RbLaAu2Br6 in R3
functional: r2SCAN
electron effective mass: 0.30 m_e

SrZn2AgGa in I4mm, no. 107
functional: r2SCAN+SOC
calculated band gap: 0.00 eV

Mg5O2Te3 in I-4m2, no. 119
functional: PBEsol
hole mass (harmonic mean over directions): 0.526 m_e
shear modulus (Hill average): 11.34 GPa
Young's modulus (Hill average): 31.91 GPa
elastic constant C11: 92.44 GPa
elastic constant C12: 45.24 GPa

ordered Mg0.5Cd0.5Te in P-4m2, no. 115, (001) in-plane biaxial strain of +3%
functional: PET-MAD-S 1.6 (machine-learned potential)
volume: 34.9 Å³/atom

ordered Mg0.5Zn0.5S in Pmn21, no. 31
functional: r2SCAN
volume: 21.9 Å³/atom

KBiIn2I5Cl in P1, no. 1
functional: PBEsol
remark: doubtful
electron effective mass: 1.25 m_e

CrB-type nickel monoboride
functional: HISS
calculated band gap: 0.00 eV
experiment: band gap 0 eV (metallic, no gap)

RbCrTeS in Cm, no. 8
functional: optB86b-vdW+U
remark: doubtful: it includes the strain energy of another functional's geometry
energy of mixing from RbCrS2 and RbCrTe2 in the R3m structure: 60.66 meV/atom

NaGeAs in R3m, no. 160
functional: vdW-DF
formation energy: -0.34 eV/atom

ordered Si0.5Ge0.5 in Pmma, no. 51, (010) in-plane biaxial strain of +1.5%
functional: r2SCAN
longest distance from Si to its first shell of neighbours: 2.411 Å
strain normal to the (010) plane: -0.614 %

Pb5SiC2 in R3m, no. 160
functional: r2SCAN
lowest optical phonon at the zone centre (negative if imaginary): 15.69 cm⁻¹

2H-silicon carbide, +1.2% uniaxial deformation along [1-100]
functional: LDA
energy relative to the unstrained cell: 2.184 meV/atom
uniaxial stress, positive in tension: 5.799 GPa

MnHgCl2 in C2/m, +2.4% biaxial strain in the (010) plane
functional: PBEsol+SOC
calculated band gap: 0.75 eV

ordered Ga0.75Al0.25As0.25Sb0.5P0.25 in Pm, no. 6
functional: AM05
energy of mixing from Ga3AlAsSb3 and Ga3AlAsP3 in the Pmm2 structure: 17.33 meV/atom

Ti2MoAl in Fm-3m, no. 225
functional: r2SCAN
formation energy: -0.36 eV/atom

4H-elemental silver in P63/mmc, no. 194, -1.2% uniaxial deformation along [11-20]
functional: HISS
remark: without LO-TO splitting
highest zone-center phonon: 152 cm-1